Relaxed structures from a DFT study of these cases:
- interstitial P in IrO2 (P42/mnm)
- a neutral Ir vacancy in IrO2 (P42/mnm)
- P trapped at a vacancy of Ir in IrO2 (P42/mnm)
- a neutral O vacancy in IrO2 (P42/mnm)
- P trapped at a vacancy of O in IrO2 (P42/mnm)
- P migration by the interstitial mechanism in IrO2 (P42/mnm)

They can include metastable forms, forms that only their symmetry keeps from distorting, and reference structures, such as a clean host or a free molecule. Many lattices were held, and may come from another functional. Learned potentials proposed many of the starting structures, and made any amorphous part.

A supercell (48 Ir, 96 O and 1 P atoms), relaxed in r2SCAN:
145
Lattice="9.0115 9.0115 0 -9.0115 9.0115 0 0 9.0115 9.5318" pbc="T T T"
Ir 0.002 0.011 0.01
O -1.393 3.085 0.011
O -3.128 5.903 0
O -5.875 7.621 0.013
O -1.396 7.625 0.002
Ir -4.506 9.029 0.006
O -3.122 10.423 0.007
O 3.136 12.103 0
Ir 4.514 13.504 0.004
O 1.394 14.906 0.02
O 3.359 5.361 1.289
Ir 2.107 6.854 1.474
O 0.835 3.653 1.587
O -0.922 5.348 1.585
Ir -2.272 6.768 1.589
O 5.377 8.104 1.577
O -3.646 8.17 1.591
O 0.815 8.244 1.601
O -0.871 9.837 1.554
O 3.63 9.816 1.601
O -5.368 9.898 1.592
O 8.138 9.864 1.595
Ir -2.182 11.222 1.59
Ir 2.269 11.242 1.589
Ir 6.737 11.239 1.59
Ir -6.786 11.262 1.581
O 5.368 12.644 1.589
O 0.906 12.653 1.582
O -0.801 14.379 1.576
O 3.647 14.367 1.591
Ir -2.18 15.777 1.55
Ir 2.272 15.774 1.596
O 0.882 17.173 1.591
O -3.493 12.752 1.788
Ir -0.077 4.484 3.177
O 1.252 5.951 3.177
O 3.211 7.389 3.177
O -1.413 7.632 3.177
Ir 4.517 8.946 3.177
Ir -4.502 9.035 3.177
Ir -0.037 9.041 3.177
O -3.067 10.381 3.177
O 1.381 10.406 3.177
O 5.864 10.384 3.177
O -5.894 12.087 3.177
O -1.302 12.081 3.177
O 3.136 12.096 3.177
O 7.587 12.082 3.177
P -3.705 13.462 3.177
Ir 0.058 13.516 3.177
Ir 4.507 13.505 3.177
Ir -5.691 14.052 3.177
O -2.822 14.735 3.178
O 1.418 14.919 3.177
O 5.873 14.919 3.177
O -1.346 16.626 3.177
O 3.13 16.649 3.177
Ir 0.007 18.028 3.177
O 1.368 19.429 3.177
O -3.493 12.752 4.567
O -3.646 8.171 4.763
O 0.816 8.245 4.753
O -0.871 9.837 4.8
O 3.63 9.816 4.753
O -5.368 9.898 4.762
Ir -2.182 11.222 4.764
Ir 2.269 11.242 4.765
Ir 6.737 11.239 4.764
O 5.368 12.644 4.765
O 0.906 12.653 4.772
O -0.801 14.379 4.778
O 3.647 14.367 4.762
O 8.09 14.36 4.769
Ir -2.18 15.776 4.803
Ir 2.272 15.774 4.758
Ir 6.74 15.78 4.765
O -3.635 17.115 4.777
O 0.882 17.172 4.762
O -0.874 18.875 4.759
Ir 2.225 20.274 4.773
O 0.835 21.677 4.767
Ir 2.107 6.854 4.88
O -5.654 14.371 5.065
O -3.122 10.423 6.347
O 1.394 14.906 6.334
O 3.137 16.633 6.341
Ir 0.002 18.034 6.344
Ir 4.505 18.04 6.348
O -1.392 21.108 6.343
O -1.397 7.625 6.351
Ir -0.012 9.027 6.375
O 1.384 10.409 6.357
O -5.879 12.097 6.364
O -1.365 12.112 6.358
O 3.136 12.102 6.354
Ir -4.526 13.542 6.385
Ir 0.02 13.507 6.356
Ir 4.514 13.504 6.35
O -3.109 14.918 6.367
O 5.883 14.915 6.354
O -7.783 15.019 6.437
O -5.951 16.676 6.409
O -1.397 16.663 6.378
Ir -4.509 18.009 6.357
O -3.123 19.398 6.357
O 1.385 19.414 6.366
Ir -0.036 22.528 6.361
Ir -2.254 11.258 7.944
Ir 2.253 11.261 7.941
O -3.613 12.667 7.938
O -0.895 14.358 7.927
O 3.619 14.357 7.921
Ir 2.232 15.784 7.905
Ir 6.752 15.777 7.933
O 0.864 17.186 7.915
O 5.366 17.168 7.928
O -5.365 18.891 7.94
O -0.869 18.881 7.926
O 3.647 18.891 7.946
Ir -2.254 20.269 7.942
Ir 2.253 20.273 7.945
O -3.613 21.678 7.947
O 0.867 21.67 7.932
O -0.869 9.87 7.959
O 0.868 12.658 7.953
O -5.393 14.357 7.965
Ir -6.78 15.784 7.981
Ir -2.259 15.777 7.953
O -8.148 17.186 7.97
O -3.645 17.168 7.957
O -0.895 23.369 7.958
O 1.229 15.018 9.449
O 1.385 10.402 9.519
Ir -0.036 13.516 9.524
Ir 4.486 13.542 9.501
O 5.903 14.918 9.518
O 3.061 16.676 9.477
O 7.614 16.663 9.508
Ir -0.012 18.038 9.51
Ir 4.503 18.009 9.528
O 1.384 19.42 9.528
O 5.888 19.398 9.529
O -5.879 21.108 9.522
O -1.365 21.124 9.527
Ir 0.02 22.518 9.529

A supercell (47 Ir, 96 O and 1 P atoms), relaxed in r2SCAN:
144
Lattice="9.0115 9.0115 0 -9.0115 9.0115 0 0 9.0115 9.5318" pbc="T T T"
P -0.001 0 0
O 1.255 1.257 0
O 3.096 3.097 0
O -1.418 3.157 -0.001
Ir -4.506 4.506 0
Ir -0.002 4.513 0
Ir 4.505 4.506 0
O -3.111 5.9 0
O 1.391 5.9 0
O 5.914 5.915 0
O -5.856 7.594 0.001
O -1.391 7.622 0
O 3.111 7.621 0
O 7.754 7.756 0
Ir -4.5 9.01 0
Ir 0 9.012 0
Ir 4.499 9.014 0
O -3.113 10.402 0
O 1.39 10.402 0
O 5.855 10.429 -0.001
O -1.392 12.125 0
O 3.111 12.124 0
Ir 0.001 13.511 0
O 1.418 14.866 0
O 8.208 9.815 1.347
O 0.806 17.215 1.351
O 0.851 3.632 1.582
O -0.856 5.377 1.591
O 3.639 5.373 1.585
Ir -2.25 6.762 1.595
Ir 2.248 6.764 1.596
O -3.636 8.155 1.591
O 0.856 8.156 1.601
O 5.378 8.16 1.582
O -5.38 9.863 1.582
O -0.857 9.869 1.601
O 3.635 9.869 1.591
Ir -6.786 11.238 1.578
Ir -2.25 11.261 1.595
Ir 2.25 11.262 1.595
Ir 6.756 11.267 1.556
O 0.855 12.646 1.592
O -3.642 12.652 1.585
O 5.367 12.656 1.605
O -0.852 14.392 1.582
O 3.646 14.378 1.606
Ir -2.227 15.797 1.578
Ir 2.256 15.767 1.557
O -1.381 16.643 3.144
Ir 0.001 18.022 3.076
O 1.381 19.403 3.143
Ir 0 4.505 3.175
O 1.382 5.908 3.189
O -1.39 7.623 3.194
O 3.103 7.63 3.189
Ir -4.507 9.012 3.175
Ir -0.001 9.012 3.207
Ir 4.506 9.012 3.175
O -3.106 10.396 3.189
O 1.389 10.401 3.194
O 5.917 10.381 3.152
O -5.903 12.123 3.154
O -1.385 12.117 3.189
O 3.111 12.123 3.192
O 7.641 12.106 3.152
Ir -4.507 13.518 3.165
Ir -0.001 13.518 3.175
Ir 4.506 13.517 3.195
O -3.111 14.913 3.154
O 1.372 14.926 3.153
O 5.901 14.911 3.192
O 3.096 16.651 3.153
Ir -6.765 11.258 4.748
Ir -2.247 15.777 4.748
Ir 2.241 15.782 4.744
O 0.847 17.175 4.717
O -0.847 18.87 4.717
Ir -2.24 20.263 4.744
Ir 2.239 6.772 4.788
O 0.845 8.165 4.814
O -5.369 9.873 4.761
O -0.848 9.86 4.814
O 3.644 9.873 4.77
Ir -2.242 11.253 4.787
Ir 2.246 11.258 4.783
O -3.639 12.65 4.758
O 5.374 12.648 4.773
O -8.151 12.655 4.761
O 0.86 12.655 4.77
O -5.375 14.388 4.758
O -0.861 14.381 4.761
O 3.638 14.385 4.773
O 8.15 14.38 4.77
Ir 6.764 15.777 4.783
O -3.644 17.162 4.762
O 5.367 17.162 4.77
O -5.902 12.124 6.339
Ir -4.507 13.518 6.337
O -3.111 14.912 6.34
O 1.383 14.918 6.342
O -1.39 16.634 6.337
O 3.104 16.64 6.342
Ir 0 18.023 6.324
O -3.104 19.406 6.342
O 1.389 19.412 6.337
O -1.384 21.128 6.342
O -1.382 7.631 6.388
O -3.097 10.383 6.378
O 1.38 10.392 6.388
O -1.372 12.108 6.378
O 3.109 12.122 6.378
Ir 0 13.517 6.356
Ir 4.505 13.517 6.367
O -7.642 14.928 6.38
O 5.901 14.912 6.377
O -5.918 16.654 6.379
Ir -4.507 18.024 6.356
Ir 4.506 18.023 6.356
Ir -0.001 22.53 6.356
Ir -0.001 9.012 6.456
O 0.85 12.643 7.949
O -3.646 12.657 7.925
O -5.366 14.379 7.926
O -0.856 14.389 7.94
O 3.64 14.383 7.946
Ir -2.25 15.774 7.936
Ir 2.248 15.775 7.936
O -3.636 17.166 7.94
O 0.856 17.167 7.93
O 5.378 17.172 7.949
O -5.38 18.875 7.95
O -0.856 18.88 7.93
O 3.635 18.881 7.94
Ir -2.249 20.272 7.936
Ir 2.25 20.274 7.936
O -3.641 21.663 7.946
O 0.855 21.658 7.94
O -0.852 23.403 7.949
Ir 2.225 11.238 7.953
Ir -2.256 11.268 7.974
Ir -6.757 15.768 7.976
Ir 6.784 15.797 7.953
O -0.806 9.817 8.182
O -8.208 17.218 8.184

A supercell (48 Ir, 95 O and 1 P atoms), relaxed in r2SCAN:
144
Lattice="9.0115 9.0115 0 -9.0115 9.0115 0 0 9.0115 9.5318" pbc="T T T"
P 1.343 1.345 0
O -1.346 3.073 0
O 3.128 3.129 -0.001
Ir -4.5 4.513 -0.001
Ir 0.008 4.52 0
Ir 4.495 4.496 -0.001
O -3.109 5.902 -0.001
O 1.391 5.908 -0.001
O 5.861 5.862 -0.001
O 7.5 7.499 -0.001
O -1.387 7.626 -0.001
O 3.112 7.613 -0.001
O -5.94 7.667 -0.001
Ir 8.893 8.894 0
Ir -4.492 9.02 -0.001
Ir 0.001 9.013 -0.001
Ir 4.499 9.002 -0.001
O -3.104 10.403 -0.001
O 1.39 10.401 -0.001
O 5.884 10.398 0
O -1.4 12.125 -0.001
O 3.12 12.133 -0.001
Ir -0.011 13.511 -0.001
O 1.386 14.896 -0.001
O 0.891 3.699 1.614
O -0.861 5.37 1.59
O 3.642 5.358 1.606
Ir -2.249 6.764 1.585
Ir 2.252 6.757 1.592
O 5.344 8.123 1.589
O -3.643 8.151 1.59
O 0.863 8.15 1.586
O 8.052 9.787 1.615
O -5.314 9.903 1.614
O -0.862 9.876 1.586
O 3.643 9.873 1.584
Ir -6.737 11.286 1.644
Ir -2.256 11.265 1.592
Ir 2.254 11.266 1.58
Ir 6.754 11.255 1.588
O -3.655 12.654 1.606
O 0.86 12.654 1.584
O 5.386 12.666 1.576
O -0.888 14.357 1.589
O 3.654 14.4 1.576
Ir -2.299 15.725 1.598
Ir 2.242 15.767 1.588
O 0.774 17.064 1.614
Ir 0.001 4.516 3.185
O 1.39 5.903 3.188
O -1.39 7.624 3.175
O 3.112 7.621 3.179
Ir -4.497 9.013 3.185
Ir 0 9.013 3.172
Ir 4.503 9.008 3.173
O -3.109 10.402 3.188
O 1.387 10.399 3.164
O 5.881 10.411 3.177
O -1.392 12.125 3.179
O 3.125 12.138 3.154
O 7.635 12.119 3.169
Ir -4.492 13.532 3.216
Ir -0.005 13.516 3.173
Ir 4.516 13.528 3.156
O -3.117 14.907 3.203
O 1.399 14.893 3.177
O 5.902 14.914 3.164
O -1.413 16.612 3.18
O 3.105 16.648 3.17
Ir -0.02 18.004 3.188
O 1.393 19.415 3.205
O -5.85 12.174 3.291
Ir 2.262 11.275 4.732
O 5.393 12.677 4.739
O 3.665 14.405 4.739
Ir -2.256 6.757 4.757
Ir 2.253 6.764 4.772
O 0.859 8.147 4.76
O -0.865 9.873 4.76
O 3.648 9.877 4.753
Ir -2.248 11.265 4.772
Ir 6.763 11.265 4.759
O -3.619 12.677 4.792
O 0.865 12.66 4.753
O -5.347 14.405 4.792
O -0.868 14.378 4.762
O 8.144 14.378 4.769
Ir -2.256 15.768 4.774
Ir 2.253 15.776 4.759
O -3.647 17.155 4.761
O 0.86 17.159 4.771
O 5.365 17.156 4.769
O -0.865 18.884 4.771
O 3.648 18.889 4.778
Ir 2.262 20.286 4.799
O 0.865 21.672 4.778
O 3.161 12.174 6.24
Ir -0.02 8.993 6.343
O 1.392 10.404 6.326
Ir 0.001 13.527 6.346
Ir 4.519 13.532 6.314
O 1.39 14.915 6.343
O 5.895 14.907 6.328
Ir -4.497 18.024 6.346
O -3.109 19.413 6.343
O -1.413 7.6 6.351
O -3.131 10.411 6.354
O -5.887 12.138 6.377
O -1.377 12.118 6.361
Ir -4.496 13.529 6.375
O -7.612 14.893 6.354
O -3.109 14.914 6.367
O -5.906 16.648 6.361
O -1.39 16.635 6.355
O 3.112 16.633 6.352
Ir 0 18.025 6.359
Ir 4.503 18.02 6.358
O 1.387 19.411 6.367
O -1.392 21.137 6.352
Ir -0.005 22.527 6.357
O -0.959 9.788 7.917
Ir -2.257 11.255 7.943
Ir 2.275 11.286 7.887
O 0.89 12.71 7.917
O -0.861 14.382 7.941
O 3.642 14.37 7.925
Ir 6.712 15.725 7.933
Ir -6.769 15.767 7.943
Ir -2.248 15.775 7.946
Ir 2.253 15.768 7.939
O -8.238 17.064 7.917
O 5.344 17.135 7.942
O -3.643 17.162 7.941
O 0.863 17.162 7.944
O -5.313 18.914 7.917
O -0.862 18.888 7.945
O 3.643 18.885 7.947
Ir -2.256 20.276 7.939
O -3.655 21.666 7.925
O 0.86 21.666 7.946
O -0.888 23.368 7.941
O -3.626 12.666 7.955
O -5.358 14.4 7.955
Ir 2.254 20.278 7.951

A supercell (48 Ir, 95 O and 1 P atoms), relaxed in r2SCAN:
144
Lattice="9.0115 9.0115 0 -9.0115 9.0115 0 0 9.0115 9.5318" pbc="T T T"
O -1.455 3.144 -0.001
Ir -0.01 4.487 -0.001
O -3.114 5.912 -0.001
O 1.389 5.866 -0.001
O -5.848 7.643 -0.001
O -1.373 7.611 -0.001
O 3.107 7.594 -0.001
Ir -4.437 9.039 -0.001
Ir 0.006 9.011 -0.001
Ir 4.469 9.004 -0.001
Ir -7.535 9.392 -0.001
O -3.065 10.423 -0.001
O 5.769 10.481 -0.001
O -5.936 12.077 -0.001
Ir 0.016 13.543 -0.001
O 1.418 14.927 -0.001
O 7.933 9.763 1.421
O 0.827 3.571 1.569
O 3.628 5.345 1.586
O -0.858 5.358 1.588
Ir 2.244 6.743 1.586
Ir -2.24 6.756 1.591
O 0.862 8.146 1.59
O -3.605 8.165 1.596
O 5.358 8.155 1.584
O -5.292 9.915 1.606
O -0.85 9.877 1.589
O 3.611 9.862 1.591
Ir -6.788 11.217 1.577
Ir -2.229 11.278 1.592
Ir 2.246 11.272 1.589
Ir 6.659 11.325 1.583
O -3.642 12.644 1.589
O 0.867 12.67 1.586
O 5.346 12.721 1.608
O -0.842 14.406 1.591
O 3.652 14.362 1.589
Ir 2.295 15.748 1.621
Ir -2.257 15.777 1.6
O 0.993 17.189 1.66
Ir -0.003 4.483 3.169
O 1.383 5.883 3.174
O -1.381 7.614 3.183
O 3.111 7.614 3.166
Ir -4.476 9.015 3.188
Ir -0.004 9.016 3.181
Ir 4.495 9.009 3.171
O -3.096 10.412 3.18
O 1.385 10.405 3.179
O 5.856 10.424 3.177
O -1.38 12.132 3.187
O 3.114 12.133 3.179
O 7.612 12.113 3.161
O -5.905 12.175 3.224
Ir -4.504 13.51 3.172
Ir 0.006 13.521 3.18
Ir 4.5 13.534 3.192
O -3.104 14.9 3.163
O 1.41 14.898 3.19
O 5.898 14.919 3.182
O -1.379 16.62 3.175
O 3.166 16.607 3.198
Ir 0.012 17.999 3.171
O 1.389 19.411 3.181
O -5.356 14.393 4.748
O -3.631 17.162 4.748
O -0.853 5.365 4.757
Ir -2.244 6.757 4.77
Ir 2.259 6.758 4.756
O -3.631 8.151 4.782
O 0.872 8.168 4.77
O -5.365 9.872 4.765
O -0.881 9.86 4.777
O 3.647 9.872 4.764
Ir -6.754 11.266 4.768
Ir -2.252 11.267 4.772
Ir 2.258 11.266 4.762
Ir 6.759 11.267 4.758
O 0.856 12.642 4.765
O -3.633 12.672 4.76
O 5.378 12.672 4.77
O -0.853 14.376 4.773
O 3.655 14.393 4.782
Ir -2.244 15.768 4.76
Ir 2.258 15.769 4.774
O 0.872 17.18 4.76
O -0.881 18.872 4.753
O 0.856 21.654 4.765
O 1.389 10.399 6.349
O 3.106 12.175 6.306
Ir -4.511 13.534 6.338
O -7.602 14.898 6.34
O -3.114 14.919 6.348
O -5.846 16.608 6.332
O -1.381 16.625 6.347
Ir -4.476 18.026 6.342
Ir -0.004 18.028 6.349
O -1.38 21.144 6.343
O -1.379 7.609 6.355
Ir 0.012 8.988 6.359
O -3.155 10.424 6.354
O -5.897 12.134 6.351
O -1.4 12.113 6.369
Ir -0.003 13.494 6.361
Ir 4.508 13.51 6.358
O 1.383 14.895 6.356
O 5.907 14.9 6.366
O 3.11 16.626 6.364
Ir 4.495 18.021 6.358
O -3.096 19.423 6.35
O 1.385 19.416 6.351
Ir 0.006 22.533 6.35
Ir -2.353 11.325 7.947
O -3.665 12.721 7.921
O -5.36 14.362 7.94
O -0.858 14.369 7.942
O 3.628 14.357 7.944
Ir -6.716 15.748 7.909
Ir -2.24 15.768 7.939
Ir 2.244 15.755 7.944
Ir 6.754 15.777 7.929
O -8.019 17.189 7.87
O -3.605 17.176 7.934
O 0.862 17.158 7.94
O 5.358 17.166 7.946
O -5.292 18.926 7.924
O -0.85 18.889 7.941
O 3.611 18.874 7.939
Ir -2.229 20.289 7.938
Ir 2.246 20.283 7.941
O -3.642 21.656 7.94
O 0.867 21.681 7.944
O -0.842 23.418 7.939
Ir 2.224 11.217 7.953
O 0.828 12.582 7.961
O -1.078 9.764 8.11
Ir -4.512 13.534 9.531
O 5.896 14.911 9.531
O 7.7 16.782 9.531
P 8.376 18.214 9.531
O 1.386 19.421 9.531
O 3.11 21.146 9.531
O -1.373 21.16 9.531
Ir -4.517 22.508 9.531
